Computed values

According to r2SCAN+rVV10, wurtzite-type GaN with gadolinium substituted on 16.7% of the cation sites ((0001) film at 0% biaxial strain, one quasi-random Ga40Gd8N48 cell, single domain) (remark: not checked against measurements) has a C11 of 283 GPa, a C12 of 132 GPa, a C13 of 113 GPa, a C33 of 289 GPa and a C44 of 74 GPa.